Relaxed structures from a DFT study of vanadium (V, which isn't a vacancy) on Si's site in SiC (P63mc)

They can include metastable forms and reference structures, such as a clean host or a free molecule. Learned potentials proposed many of the starting structures, and made any amorphous part.

A periodic cell (C200Si199V, charge +1), relaxed in r2SCAN:
400
Lattice="15.3893 0 0 -7.6947 13.3275 0 0 0 20.1545" pbc="T T T"
Si 6.155 0 -0.001
Si -1.539 2.666 -0.001
Si -3.078 10.663 -0.001
Si -0.001 10.663 -0.001
C 0 0.002 1.889
C 3.078 0 1.888
C 6.155 0 1.889
C 9.232 0 1.888
C 12.311 0.002 1.889
C -1.539 2.666 1.889
C 1.537 2.665 1.889
C 4.615 2.662 1.888
C 7.696 2.662 1.888
C 10.773 2.665 1.889
C -3.077 5.331 1.889
C -0.002 5.331 1.889
C 3.073 5.329 1.889
C 6.155 5.295 1.88
C 9.238 5.329 1.889
C -4.613 7.997 1.888
C -1.539 7.998 1.888
C 1.535 7.997 1.888
C 4.585 8.015 1.88
C 7.726 8.015 1.88
C -6.154 10.666 1.888
C -3.078 10.662 1.889
C 0 10.662 1.889
C 3.075 10.666 1.888
C 6.155 10.668 1.889
Si -0.002 1.778 2.521
Si 3.072 1.774 2.522
Si 6.155 1.774 2.522
Si 9.238 1.774 2.522
Si 12.312 1.778 2.521
Si -1.539 4.441 2.521
Si 1.53 4.438 2.521
Si 4.592 4.429 2.53
Si 7.718 4.429 2.53
Si 10.781 4.438 2.521
Si -3.073 7.106 2.522
Si -0.006 7.106 2.522
Si 3.053 7.095 2.53
V 6.155 7.108 2.518
Si 9.257 7.095 2.53
Si -4.614 9.776 2.522
Si -1.539 9.775 2.521
Si 1.535 9.776 2.522
Si 4.616 9.802 2.53
Si 7.694 9.802 2.53
Si -6.156 12.445 2.522
Si -3.078 12.439 2.521
Si -0.001 12.439 2.521
Si 3.077 12.445 2.522
Si 6.155 12.45 2.521
C -0.001 1.778 4.416
C 3.076 1.776 4.416
C 6.155 1.777 4.416
C 9.235 1.776 4.416
C 12.311 1.778 4.416
C -1.539 4.442 4.416
C 1.537 4.442 4.416
C 4.612 4.438 4.418
C 7.698 4.438 4.418
C 10.773 4.442 4.416
C -3.077 7.108 4.416
C -0.002 7.108 4.416
C 3.071 7.107 4.418
C 6.155 7.108 4.43
C 9.239 7.107 4.418
C -4.617 9.774 4.416
C -1.539 9.774 4.416
C 1.538 9.774 4.416
C 4.614 9.78 4.418
C 7.696 9.78 4.418
C -6.156 12.441 4.416
C -3.078 12.439 4.416
C 0 12.439 4.416
C 3.077 12.441 4.416
C 6.155 12.441 4.416
Si 0 0.003 5.042
Si 3.078 0 5.041
Si 9.232 0 5.041
Si 12.31 0.003 5.042
Si -1.539 2.666 5.041
Si 1.537 2.664 5.042
Si 4.614 2.656 5.044
Si 7.696 2.656 5.044
Si 10.774 2.664 5.042
Si -3.076 5.331 5.042
Si -0.003 5.331 5.042
Si 3.071 5.328 5.047
Si 6.155 5.3 5.043
Si 9.24 5.328 5.047
Si -4.608 8 5.044
Si -1.539 7.998 5.041
Si 1.529 8 5.044
Si 4.589 8.013 5.043
Si 7.721 8.013 5.043
Si -6.149 10.669 5.044
Si -3.076 10.664 5.041
Si -0.003 10.664 5.041
Si 3.07 10.669 5.044
Si 6.155 10.67 5.047
Si -1.539 13.326 5.041
C -0.001 0.001 6.929
C 3.077 0 6.929
C 6.155 0 6.929
C 9.233 0 6.929
C 12.311 0.001 6.929
C -1.539 2.666 6.928
C 1.538 2.666 6.929
C 4.616 2.665 6.929
C 7.695 2.665 6.929
C 10.772 2.666 6.929
C -3.078 5.331 6.929
C -0.001 5.331 6.929
C 3.076 5.331 6.929
C 6.155 5.331 6.925
C 9.234 5.331 6.929
C -4.616 7.997 6.929
C -1.539 7.997 6.929
C 1.537 7.997 6.929
C 4.616 7.997 6.925
C 7.694 7.997 6.925
C -6.156 10.663 6.929
C -3.078 10.663 6.929
C -0.001 10.663 6.929
C 3.077 10.663 6.929
C 6.155 10.664 6.929
Si 1.538 0.889 7.561
Si 4.616 0.887 7.562
Si 7.694 0.887 7.562
Si 10.772 0.889 7.561
Si 13.85 0.89 7.561
Si 6.155 3.549 7.561
Si -0.001 3.554 7.561
Si 3.076 3.552 7.562
Si 9.234 3.552 7.562
Si 12.312 3.554 7.561
Si -1.539 6.22 7.561
Si 1.536 6.22 7.562
Si 4.614 6.218 7.559
Si 7.697 6.218 7.559
Si 10.775 6.22 7.562
Si -3.077 8.886 7.562
Si -0.002 8.886 7.562
Si 3.073 8.888 7.561
Si 6.155 8.888 7.559
Si 9.238 8.888 7.561
Si -4.616 11.552 7.562
Si -1.539 11.551 7.561
Si 1.537 11.552 7.561
Si 4.615 11.553 7.562
Si 7.695 11.553 7.562
C 1.538 0.889 9.455
C 4.616 0.889 9.455
C 7.694 0.889 9.455
C 10.772 0.889 9.455
C 13.85 0.889 9.455
C -0.001 3.554 9.455
C 3.077 3.554 9.454
C 6.155 3.555 9.453
C 9.233 3.554 9.454
C 12.311 3.554 9.455
C -1.54 6.22 9.455
C 1.538 6.22 9.454
C 4.616 6.22 9.452
C 7.694 6.22 9.452
C 10.772 6.22 9.454
C -3.078 8.886 9.455
C -0.001 8.886 9.455
C 3.078 8.885 9.453
C 6.155 8.885 9.452
C 9.233 8.885 9.453
C -4.617 11.551 9.455
C -1.539 11.551 9.455
C 1.538 11.551 9.455
C 4.616 11.551 9.454
C 7.694 11.551 9.454
Si -0.001 0.001 10.078
Si 3.077 0 10.079
Si 6.155 0 10.079
Si 9.233 0 10.079
Si 12.311 0.001 10.078
Si -1.539 2.666 10.078
Si 1.538 2.666 10.078
Si 4.616 2.665 10.078
Si 7.695 2.665 10.078
Si 10.773 2.666 10.078
Si -3.078 5.331 10.078
Si -0.001 5.331 10.078
Si 3.077 5.331 10.077
Si 6.155 5.331 10.077
Si 9.234 5.331 10.078
Si -4.617 7.997 10.078
Si -1.539 7.997 10.079
Si 1.538 7.997 10.078
Si 4.616 7.997 10.077
Si 7.694 7.997 10.077
Si -6.156 10.663 10.078
Si -3.078 10.663 10.079
Si -0.001 10.663 10.079
Si 3.077 10.663 10.078
Si 6.155 10.663 10.078
C 0 0 11.967
C 3.077 0 11.967
C 6.155 0 11.967
C 9.233 0 11.967
C 12.311 0 11.967
C -1.539 2.666 11.967
C 1.538 2.666 11.967
C 4.616 2.666 11.966
C 7.694 2.666 11.966
C 10.772 2.666 11.967
C -3.078 5.331 11.967
C -0.001 5.331 11.967
C 3.077 5.331 11.966
C 6.155 5.331 11.965
C 9.233 5.331 11.966
C -4.617 7.997 11.966
C -1.539 7.997 11.967
C 1.538 7.997 11.966
C 4.616 7.997 11.965
C 7.694 7.997 11.965
C -6.156 10.662 11.966
C -3.078 10.662 11.967
C -0.001 10.662 11.967
C 3.077 10.662 11.966
C 6.155 10.662 11.966
Si -0.001 1.777 12.597
Si 3.077 1.777 12.596
Si 6.155 1.777 12.596
Si 9.233 1.777 12.596
Si 12.311 1.777 12.597
Si -1.54 4.443 12.597
Si 1.538 4.443 12.596
Si 4.616 4.443 12.595
Si 7.694 4.443 12.595
Si 10.772 4.443 12.596
Si -3.078 7.108 12.596
Si -0.001 7.108 12.596
Si 3.077 7.108 12.595
Si 6.155 7.108 12.594
Si 9.233 7.108 12.595
Si -4.617 9.774 12.596
Si -1.539 9.774 12.597
Si 1.538 9.774 12.596
Si 4.616 9.774 12.595
Si 7.694 9.774 12.595
Si -6.156 12.44 12.596
Si -3.078 12.439 12.597
Si -0.001 12.439 12.597
Si 3.077 12.44 12.596
Si 6.155 12.44 12.596
C -0.001 1.777 14.492
C 3.077 1.777 14.492
C 6.155 1.777 14.492
C 9.233 1.777 14.492
C 12.311 1.777 14.493
C -1.539 4.443 14.493
C 1.538 4.443 14.492
C 4.616 4.443 14.491
C 7.694 4.443 14.491
C 10.772 4.443 14.492
C -3.078 7.108 14.492
C -0.001 7.108 14.492
C 3.077 7.108 14.491
C 6.155 7.108 14.491
C 9.233 7.108 14.491
C -4.617 9.774 14.492
C -1.539 9.774 14.493
C 1.538 9.774 14.492
C 4.616 9.774 14.491
C 7.694 9.774 14.491
C -6.156 12.44 14.492
C -3.078 12.439 14.493
C -0.001 12.439 14.493
C 3.077 12.439 14.492
C 6.155 12.44 14.492
Si -0.001 0.001 15.114
Si 3.078 0 15.114
Si 6.155 0 15.114
Si 9.233 0 15.114
Si 12.311 0.001 15.114
Si -1.539 2.666 15.114
Si 1.538 2.666 15.114
Si 4.616 2.665 15.113
Si 7.694 2.665 15.113
Si 10.772 2.666 15.114
Si -3.078 5.331 15.114
Si -0.001 5.331 15.114
Si 3.076 5.331 15.111
Si 6.155 5.331 15.11
Si 9.234 5.331 15.111
Si -4.617 7.997 15.113
Si -1.539 7.997 15.114
Si 1.538 7.997 15.113
Si 4.616 7.997 15.11
Si 7.695 7.997 15.11
Si -6.156 10.663 15.113
Si -3.078 10.663 15.114
Si -0.001 10.663 15.114
Si 3.077 10.663 15.113
Si 6.155 10.664 15.111
C -0.001 0.001 17.005
C 3.077 0 17.005
C 6.155 0 17.005
C 9.233 0 17.005
C 12.311 0.001 17.005
C -1.539 2.666 17.005
C 1.538 2.666 17.005
C 4.616 2.666 17.004
C 7.695 2.666 17.004
C 10.772 2.666 17.005
C -3.078 5.331 17.005
C -0.001 5.331 17.005
C 3.076 5.331 17.003
C 6.155 5.331 17.003
C 9.234 5.331 17.003
C -4.617 7.997 17.004
C -1.539 7.997 17.005
C 1.538 7.997 17.004
C 4.616 7.997 17.003
C 7.695 7.997 17.003
C -6.156 10.663 17.004
C -3.078 10.662 17.005
C -0.001 10.662 17.005
C 3.077 10.663 17.004
C 6.155 10.664 17.003
Si 1.538 0.889 17.633
Si 4.616 0.888 17.633
Si 7.694 0.888 17.633
Si 10.772 0.889 17.633
Si 13.85 0.889 17.634
Si -0.001 3.554 17.634
Si 3.076 3.553 17.632
Si 6.155 3.552 17.627
Si 9.234 3.553 17.632
Si 12.311 3.554 17.634
Si -1.539 6.22 17.633
Si 1.537 6.22 17.632
Si 4.614 6.218 17.624
Si 7.697 6.218 17.624
Si 10.773 6.22 17.632
Si -3.078 8.886 17.633
Si -0.001 8.886 17.633
Si 3.075 8.887 17.627
Si 6.155 8.888 17.624
Si 9.235 8.887 17.627
Si -4.616 11.551 17.633
Si -1.539 11.551 17.634
Si 1.538 11.551 17.633
Si 4.616 11.552 17.632
Si 7.695 11.552 17.632
C 1.539 0.889 19.531
C 4.617 0.889 19.531
C 7.694 0.889 19.531
C 10.772 0.889 19.531
C 13.85 0.889 19.531
C -0.001 3.554 19.531
C 3.077 3.554 19.531
C 6.155 3.553 19.529
C 9.233 3.554 19.531
C 12.311 3.554 19.531
C -1.539 6.22 19.531
C 1.538 6.22 19.531
C 4.614 6.219 19.526
C 7.696 6.219 19.526
C 10.772 6.22 19.531
C -3.079 8.886 19.531
C 0 8.886 19.531
C 3.076 8.886 19.529
C 6.155 8.888 19.526
C 9.235 8.886 19.529
C -4.617 11.551 19.531
C -1.539 11.551 19.531
C 1.538 11.551 19.531
C 4.616 11.551 19.531
C 7.694 11.551 19.531
Si 3.072 5.328 20.149
Si 6.155 5.331 20.122
Si 9.238 5.328 20.149
Si 4.616 7.997 20.122
Si 7.694 7.997 20.122
Si 6.155 10.669 20.149
Si -0.001 0.002 20.152
Si 3.077 0.001 20.152
Si 9.233 0.001 20.152
Si 12.311 0.003 20.152
Si 1.537 2.665 20.152
Si 4.613 2.664 20.151
Si 7.697 2.664 20.151
Si 10.774 2.665 20.152
Si -3.077 5.33 20.152
Si -0.002 5.33 20.152
Si -4.614 7.996 20.151
Si -1.539 7.997 20.152
Si 1.535 7.996 20.151
Si -6.156 10.666 20.151
Si 3.077 10.666 20.15

A periodic cell (C200Si199V, net moment 1 μB), relaxed in r2SCAN:
400
Lattice="15.3893 0 0 -7.6947 13.3275 0 0 0 20.1545" pbc="T T T"
Si 6.155 -0.001 -0.001
Si 9.233 0 -0.001
Si 12.311 -0.001 -0.001
Si 1.539 2.666 0.003
Si 7.695 2.665 -0.002
Si 10.772 2.665 -0.002
Si -3.079 5.331 -0.002
Si 6.156 5.331 -0.002
Si 9.233 5.33 -0.001
Si -4.617 7.995 -0.001
Si -1.54 7.996 -0.001
Si 1.539 7.996 0
Si 4.617 7.996 -0.001
Si 7.695 7.995 -0.001
Si 0 10.662 0
Si 3.078 10.662 0
C 6.155 -0.001 1.889
C 9.233 -0.001 1.889
C 12.311 -0.001 1.889
C 1.539 2.664 1.908
C 4.623 2.667 1.88
C 7.695 2.665 1.887
C 10.771 2.665 1.887
C 13.844 2.667 1.88
C -3.079 5.331 1.888
C -0.003 5.333 1.887
C 3.08 5.333 1.887
C 6.156 5.331 1.888
C 9.233 5.33 1.888
C -1.54 7.996 1.888
C 1.539 7.996 1.891
C 4.618 7.996 1.888
C 7.695 7.995 1.888
C 10.772 7.995 1.888
C -3.078 10.659 1.887
C 0 10.661 1.889
C 3.078 10.661 1.889
C 6.155 10.659 1.887
C 9.233 10.659 1.887
C -4.616 13.318 1.88
C 7.693 13.318 1.88
Si -0.019 1.764 2.506
Si 3.096 1.764 2.506
Si 6.158 1.777 2.518
Si 9.233 1.777 2.518
Si 12.309 1.777 2.518
Si -1.54 4.442 2.517
Si 4.618 4.442 2.517
Si 7.695 4.442 2.519
Si 10.772 4.442 2.519
Si 1.539 4.457 2.517
Si -3.079 7.107 2.519
Si -0.002 7.111 2.521
Si 3.08 7.111 2.521
Si 6.156 7.107 2.519
Si 9.233 7.107 2.519
Si -4.617 9.771 2.519
Si -1.54 9.772 2.519
Si 1.539 9.774 2.52
Si 4.617 9.772 2.519
Si 7.694 9.771 2.519
Si -6.156 12.435 2.516
Si -3.077 12.434 2.518
Si 0 12.438 2.519
Si 3.077 12.438 2.519
Si 6.154 12.434 2.518
C -0.074 1.718 4.377
C 3.151 1.718 4.377
C 6.166 1.776 4.414
C 9.233 1.776 4.414
C 12.301 1.776 4.414
C -1.541 4.442 4.414
C 4.618 4.442 4.414
C 7.696 4.442 4.415
C 10.771 4.442 4.415
C 1.539 4.546 4.402
C -3.079 7.107 4.415
C -0.009 7.125 4.417
C 3.086 7.125 4.417
C 6.156 7.107 4.415
C 9.233 7.106 4.415
C -4.617 9.769 4.415
C -1.539 9.774 4.415
C 1.539 9.776 4.415
C 4.616 9.774 4.415
C 7.694 9.769 4.415
C -6.156 12.43 4.413
C -3.07 12.421 4.414
C 0.001 12.439 4.415
C 3.077 12.439 4.415
C 6.147 12.421 4.414
Si 9.233 0 5.038
V 1.539 2.674 4.979
Si 4.626 2.664 5.04
Si 7.699 2.666 5.039
Si 10.768 2.666 5.039
Si 13.841 2.664 5.04
Si 6.158 5.331 5.039
Si 9.233 5.331 5.039
Si 12.308 5.331 5.039
Si -0.015 5.352 5.045
Si 3.093 5.352 5.045
Si -1.544 8.003 5.041
Si 1.539 8.001 5.039
Si 4.622 8.003 5.041
Si 7.695 7.994 5.039
Si 10.771 7.994 5.039
Si -3.076 10.654 5.04
Si -0.001 10.663 5.038
Si 3.078 10.663 5.038
Si 6.154 10.654 5.039
Si 9.233 10.655 5.038
Si -4.608 13.305 5.041
Si -1.538 13.325 5.037
Si 4.615 13.325 5.037
Si 7.686 13.305 5.041
C 6.155 0 6.927
C 9.233 0 6.927
C 12.312 0 6.927
C 4.619 2.666 6.928
C 7.696 2.666 6.928
C 10.771 2.666 6.928
C 13.847 2.666 6.928
C -3.079 5.332 6.929
C -0.005 5.338 6.932
C 3.083 5.338 6.932
C 6.156 5.332 6.929
C 9.233 5.331 6.928
C -4.618 7.996 6.929
C -1.542 8 6.93
C 1.539 7.999 6.929
C 4.619 8 6.93
C 7.695 7.996 6.929
C -6.156 10.661 6.928
C -3.079 10.661 6.929
C -0.001 10.663 6.928
C 3.078 10.663 6.928
C 6.156 10.661 6.929
C -7.695 13.326 6.929
C -4.617 13.326 6.929
C 1.539 2.684 6.973
Si 1.539 0.892 7.552
Si 4.616 0.889 7.558
Si 7.694 0.889 7.558
Si 10.772 0.889 7.558
Si 13.85 0.889 7.558
Si -0.007 3.56 7.563
Si 3.084 3.56 7.563
Si 6.158 3.555 7.559
Si 9.233 3.555 7.559
Si 12.309 3.555 7.559
Si -1.543 6.224 7.562
Si 1.539 6.222 7.56
Si 4.62 6.224 7.562
Si 7.695 6.22 7.559
Si 10.772 6.22 7.559
Si -3.08 8.886 7.561
Si -0.001 8.887 7.559
Si 3.078 8.886 7.559
Si 6.157 8.886 7.561
Si 9.233 8.885 7.559
Si -4.618 11.55 7.56
Si 7.695 11.55 7.56
Si -1.54 11.551 7.558
Si 1.539 11.551 7.558
Si 4.617 11.551 7.558
C 1.539 0.889 9.453
C 4.616 0.891 9.454
C 7.694 0.889 9.454
C 10.772 0.889 9.454
C 13.85 0.891 9.454
C -0.006 3.56 9.461
C 3.084 3.56 9.461
C 6.157 3.555 9.455
C 9.233 3.555 9.455
C 12.31 3.555 9.455
C -1.541 6.223 9.457
C 1.539 6.221 9.456
C 4.619 6.223 9.457
C 7.695 6.22 9.455
C 10.772 6.22 9.455
C -3.079 8.886 9.456
C -0.001 8.886 9.455
C 3.078 8.886 9.455
C 6.156 8.886 9.456
C 9.233 8.886 9.455
C -4.617 11.551 9.455
C -1.54 11.552 9.454
C 1.539 11.551 9.454
C 4.617 11.552 9.454
C 7.695 11.551 9.455
Si 0 0.002 10.076
Si 3.077 0.002 10.076
Si 6.155 0.001 10.077
Si 9.233 0.001 10.077
Si 12.312 0.001 10.077
Si -1.541 2.668 10.079
Si 1.539 2.67 10.073
Si 4.618 2.668 10.079
Si 7.695 2.666 10.077
Si 10.772 2.666 10.077
Si -3.079 5.332 10.078
Si -0.002 5.335 10.08
Si 3.08 5.335 10.08
Si 6.156 5.332 10.078
Si 9.233 5.332 10.078
Si -4.618 7.997 10.078
Si -1.54 7.999 10.079
Si 1.539 7.998 10.078
Si 4.617 7.999 10.079
Si 7.695 7.997 10.078
Si -6.156 10.663 10.078
Si -3.079 10.663 10.078
Si 0 10.663 10.077
Si 3.078 10.663 10.077
Si 6.156 10.663 10.078
C 0 0.001 11.966
C 3.077 0.001 11.966
C 6.155 0.001 11.966
C 9.233 0.001 11.966
C 12.311 0.001 11.966
C -1.54 2.666 11.968
C 1.539 2.667 11.965
C 4.617 2.666 11.968
C 7.694 2.666 11.967
C 10.772 2.666 11.967
C -3.078 5.332 11.967
C -0.001 5.333 11.969
C 3.078 5.333 11.969
C 6.156 5.332 11.967
C 9.233 5.332 11.967
C -4.617 7.997 11.967
C -1.539 7.998 11.968
C 1.539 7.998 11.967
C 4.617 7.998 11.968
C 7.695 7.997 11.967
C -6.156 10.663 11.967
C -3.078 10.663 11.967
C 0 10.663 11.966
C 3.078 10.663 11.966
C 6.155 10.663 11.967
Si 0 1.778 12.596
Si 3.077 1.778 12.596
Si 6.156 1.778 12.597
Si 9.233 1.777 12.597
Si 12.311 1.778 12.597
Si -1.539 4.444 12.598
Si 1.539 4.444 12.597
Si 4.617 4.444 12.598
Si 7.694 4.443 12.597
Si 10.772 4.443 12.597
Si -3.078 7.109 12.597
Si 0 7.11 12.598
Si 3.078 7.11 12.598
Si 6.155 7.109 12.597
Si 9.233 7.109 12.597
Si -4.617 9.774 12.597
Si -1.539 9.775 12.597
Si 1.539 9.775 12.597
Si 4.617 9.775 12.597
Si 7.694 9.774 12.597
Si -6.156 12.44 12.596
Si -3.078 12.44 12.597
Si 0 12.44 12.597
Si 3.078 12.44 12.596
Si 6.156 12.44 12.597
C 0 1.778 14.492
C 3.077 1.778 14.492
C 6.156 1.777 14.493
C 9.233 1.777 14.492
C 12.311 1.777 14.493
C -1.539 4.443 14.493
C 1.539 4.443 14.493
C 4.617 4.443 14.493
C 7.694 4.443 14.492
C 10.772 4.443 14.492
C -3.078 7.109 14.493
C 0 7.109 14.494
C 3.077 7.109 14.494
C 6.155 7.109 14.493
C 9.233 7.108 14.492
C -4.617 9.774 14.492
C -1.539 9.774 14.493
C 1.539 9.774 14.493
C 4.616 9.774 14.493
C 7.694 9.774 14.492
C -6.156 12.439 14.492
C -3.078 12.44 14.492
C 0 12.439 14.492
C 3.078 12.439 14.492
C 6.156 12.44 14.492
Si 0 0.001 15.115
Si 3.077 0.001 15.115
Si 6.156 0 15.115
Si 9.233 0 15.115
Si 12.311 0 15.115
Si -1.539 2.666 15.115
Si 1.539 2.666 15.115
Si 4.616 2.666 15.115
Si 7.695 2.666 15.115
Si 10.772 2.666 15.115
Si -3.078 5.332 15.115
Si 0 5.331 15.116
Si 3.078 5.331 15.116
Si 6.156 5.331 15.115
Si 9.233 5.331 15.115
Si -4.617 7.997 15.115
Si -1.539 7.997 15.115
Si 1.539 7.997 15.116
Si 4.616 7.997 15.115
Si 7.694 7.997 15.115
Si -6.156 10.662 15.114
Si -3.078 10.662 15.115
Si 0 10.662 15.115
Si 3.078 10.662 15.115
Si 6.155 10.662 15.115
C 0 0 17.004
C 3.077 0 17.004
C 6.156 0 17.004
C 9.233 0 17.005
C 12.311 0 17.004
C -1.539 2.666 17.005
C 1.539 2.666 17.005
C 4.616 2.666 17.005
C 7.695 2.665 17.004
C 10.772 2.665 17.004
C -3.078 5.331 17.004
C 0 5.331 17.005
C 3.078 5.331 17.005
C 6.156 5.331 17.004
C 9.233 5.331 17.004
C -4.617 7.996 17.004
C -1.539 7.997 17.005
C 1.539 7.997 17.005
C 4.616 7.997 17.005
C 7.694 7.996 17.004
C -6.156 10.661 17.003
C -3.078 10.662 17.004
C 0 10.662 17.005
C 3.078 10.662 17.005
C 6.155 10.662 17.004
Si 1.539 0.889 17.635
Si 4.617 0.888 17.634
Si 7.694 0.888 17.635
Si 10.772 0.888 17.635
Si 13.85 0.888 17.634
Si 0 3.554 17.635
Si 3.077 3.554 17.635
Si 6.156 3.554 17.633
Si 9.233 3.554 17.634
Si 12.31 3.554 17.633
Si -1.54 6.22 17.634
Si 1.539 6.22 17.635
Si 4.617 6.22 17.634
Si 7.695 6.219 17.634
Si 10.772 6.219 17.634
Si -3.078 8.885 17.634
Si 0 8.885 17.635
Si 3.078 8.885 17.635
Si 6.156 8.885 17.634
Si 9.233 8.884 17.634
Si -4.617 11.549 17.633
Si 7.695 11.549 17.633
Si -1.539 11.55 17.635
Si 1.539 11.55 17.635
Si 4.617 11.55 17.635
C 1.539 0.888 19.532
C 4.617 0.888 19.529
C 7.694 0.888 19.531
C 10.772 0.888 19.531
C 13.85 0.888 19.529
C 0 3.554 19.532
C 3.077 3.554 19.532
C 6.157 3.555 19.528
C 9.233 3.554 19.53
C 12.309 3.555 19.528
C -1.54 6.219 19.53
C 1.539 6.22 19.531
C 4.617 6.219 19.53
C 7.695 6.219 19.53
C 10.772 6.219 19.53
C -3.078 8.884 19.53
C 0 8.885 19.531
C 3.078 8.884 19.531
C 6.156 8.884 19.53
C 9.233 8.883 19.53
C -4.617 11.547 19.527
C -1.539 11.55 19.531
C 4.617 11.55 19.531
C 7.695 11.547 19.527
C 1.539 11.55 19.531
Si 4.62 2.666 20.149
Si 13.847 2.666 20.149
Si -4.616 13.323 20.149
Si 7.694 13.323 20.149
Si -0.001 5.332 20.152
Si 3.079 5.332 20.152
Si -3.078 10.66 20.152
Si 6.156 10.66 20.152
Si 9.233 10.66 20.152
